We ran r2SCAN on NbAlO4 [C2/m] and found that its electrons per atom (filled shells, Al 3p) is 0.6, its band centre from the valence band top (filled shells, Al 3p) is -3.99 eV, its electrons per atom (filled shells, Nb 4d) is 2.5, its band centre from the valence band top (filled shells, Nb 4d) is -3.93 eV, its electrons per atom (filled shells, O 2p) is 4.9 and its band centre from the valence band top (filled shells, O 2p) is -2.69 eV.
When hemimorphite (Zn4Si2O7(OH)2·H2O) is calculated with r2SCAN shifted to the HSE06 gap, the onset of direct absorption at 1 per μm is 5.50 eV, the computed onset above band gap is 0.27 eV, the onset of direct absorption at 10 per μm is 6.49 eV, the direct absorption at 589 nm is 0.00 per μm and the efficiency of an ideal solar cell 0.5 μm thick by direct absorption is 0.0 %.
We ran r2SCAN+rVV10 on Sn2CaSe3 [Immm] and found that its elastic constant (C44) is 18.2 GPa, its elastic constant (C55) is 59.6 GPa and its elastic constant (C66) is 18.3 GPa.
When K3OBr [Pm-3m] is calculated with r2SCAN+rVV10 shifted to the HSE06 gap, the refractive index at long wavelengths is 1.64, the electronic permittivity is 2.70, the refractive index at 589 nm is 1.73, the onset of direct absorption at 1 per μm is 2.23 eV, the computed onset above band gap is 0.03 eV and the onset of direct absorption at 10 per μm is 5.46 eV.
When Cu2MgSiTe3S [Cm] is calculated with r2SCAN+rVV10, the electron mass (at 17° from a) is 0.31 m_e, the electron mass (along b) is 0.41 m_e and the electron mass (at 17° from the normal to the ab plane) is 0.52 m_e.
We ran r2SCAN+rVV10 shifted to the HSE06 gap on KCeMnTe3 [Cmcm] and found that its refractive index at long wavelengths is 2.36, its electronic permittivity is 5.56, its refractive index at 589 nm is 2.51, its birefringence at long wavelengths is 0.146, its birefringence at 589 nm is 0.201 and its onset of direct absorption at 1 per μm is 2.45 eV.
When CuLa2Ge2 [C2/m] is calculated with r2SCAN, the plasma frequency is 1.32 eV, the rms Fermi velocity is 2.80 ×10⁵ m/s, the resistivity times mean free path is 89.6 ×10⁻¹⁶ Ω m², the lowest plasma frequency is 0.98 eV, the highest plasma frequency is 1.57 eV and the resistivity times mean free path along best axis is 73.3 ×10⁻¹⁶ Ω m².
When IrMo [P4/mmm] is calculated with r2SCAN, the states at Fermi level with spin-orbit coupling is 0.46 per eV per atom.
We ran r2SCAN on NiFeMn2 [P4mm] and found that its colour CIELAB (L*) is 81, its colour CIELAB (a*) is 3, its colour CIELAB (b*) is 6 and its colour CIELAB (C*) is 6.
We ran r2SCAN+U on CaBiMn2O6 [Pmn21] and found that its states at the Fermi level per eV per atom of its element (Ca 3d) is 0.009, its states at the Fermi level per eV per atom of its element (Bi 6s) is 0.026, its states at the Fermi level per eV per atom of its element (Bi 6p) is 0.011, its states at the Fermi level per eV per atom of its element (Mn 3d) is 0.39 and its states at the Fermi level per eV per atom of its element (O 2p) is 0.11.
We ran r2SCAN on Ti4AlC2S [P-6m2] and found that its energy of formation is -1.10 eV per atom.
When SrZn2AlGe [Imm2] is calculated with r2SCAN, the volume is 20.1 Å³ per atom.
When Bi2Sr3Na3Sb [P-62m] is calculated with r2SCAN+rVV10, the electron density of states mass is 0.13 m_e, the effective density of conduction states at 300 K is 1.2e+18 per cm³, the distance to the next conduction band is 0.39 eV, the hole mass is 0.39 m_e, the hole density of states mass is 0.59 m_e and the effective density of valence states at 300 K is 1.1e+19 per cm³.
We ran r2SCAN+rVV10 on CdCuAgSiTe4 [I-4] and found that its bulk modulus is 52 GPa.
When MgPbLi2O4 [I-4m2] is calculated with r2SCAN, the hole mass (in the ab plane) is 2.1 m_e and the hole mass (along c) is 2.2 m_e.
We ran r2SCAN+U+rVV10 shifted to the HSE06 gap on Fe2PdI8 [C2/m] and found that its refractive index at 589 nm (at 22° from c) is 3.08, its refractive index at 589 nm (along b) is 3.12 and its refractive index at 589 nm (at 27° from a) is 3.68.